First-principles data

When the phosphorus–vacancy complex (P$_{Si}$–Vac$_{Si}$) in 3C-SiC (3C polytype, charge -1, spin 1, about Cs symmetry, nucleus: Si with 4 C at 1.82 to 1.91 Å, 1.82 Å from the atom with the most spin, mean of 2 alike) is calculated with HSE06, the Voronoi atomic spin population ρ is 0.002 electrons, the s-projected spin magnetization within the atom's PAW sphere is -0.003 electrons, the local p-channel spin population (PAW-sphere projection) is -0.006 electrons and the N$_d$↑ − N$_d$↓ in the atom's PAW sphere is 0.007 electrons.
When the carbon–tungsten complex (C$_{O}$–W$_{Hf}$) in monoclinic HfO$_2$ (P2$_1$/c) (charge -2, spin 1, on the O site with 4 Hf at a mean 2.20 Å, about C1 symmetry, nucleus: W with 1 C at 2.04 Å and 6 O at 2.07 to 2.23 Å, part of the defect and with the most spin) is calculated with PBEsol on HSE06 geometries, the Voronoi atomic spin population ρ is 1.194 electrons.
When the gold–lithium complex (Au$_{Si}$–Li$_{i}$) in diamond cubic Si (Fd$\bar{3}$m) (charge +1, spin 3/2, about C3v symmetry, nucleus: Si with 4 Si at 2.36 Å, 5.96 Å from the atom with the most spin, mean of 6 alike) is calculated with HSE06 (remark: the ground state is unsure), the Voronoi atomic spin population ρ is 0.033 electrons, the s-projected spin magnetization within the atom's PAW sphere is 0.002 electrons, the local p-channel spin population (PAW-sphere projection) is 0.014 electrons and the N$_d$↑ − N$_d$↓ in the atom's PAW sphere is 0.001 electrons.
We ran PBEsol on HSE06 geometries on the chlorine–yttrium complex (Cl$_{O}$–Y$_{Zr}$) in baddeleyite (ZrO$_2$) (charge -1, spin 1/2, on the O site with 3 Zr at a mean 2.09 Å, about C1 symmetry, nucleus: Zr with 7 O at 2.06 to 2.29 Å, 3.11 Å from the atom with the most spin) and found that its Voronoi atomic spin population ρ is 0.166 electrons.
We ran HSE06 on the aluminum–hydrogen complex (Al$_{Hf}$–H$_{i}$) in ordered Hf$_{0.5}$Zr$_{0.5}$O$_2$ (Pc) (polar orthorhombic phase, Hf and Zr in alternate (001) planes, charge -1, spin 1/2, about C1 symmetry, nucleus: Hf with 7 O at 2.06 to 2.34 Å, 3.28 Å from the atom with the most spin) (remark: this charge is never the stable one) and found that its Voronoi atomic spin population ρ is 0.072 electrons, its local p-channel spin population (PAW-sphere projection) is 0.001 electrons and its N$_d$↑ − N$_d$↓ in the atom's PAW sphere is 0.063 electrons.
We ran HSE06 on the yttrium–zirconium complex (Y$_{Al}$–Zr$_{Al}$) in wurtzite AlN (charge 0, spin 1/2, about Cs symmetry, nucleus: Y with 5 N at 2.16 to 2.93 Å, part of the defect, 3.15 Å from the atom with the most spin) and found that its Voronoi atomic spin population ρ is 0.096 electrons, its s-projected spin magnetization within the atom's PAW sphere is 0.001 electrons, its local p-channel spin population (PAW-sphere projection) is 0.017 electrons, its N$_d$↑ − N$_d$↓ in the atom's PAW sphere is 0.082 electrons and its f-electron spin density integrated over the atomic PAW sphere is 0.005 electrons.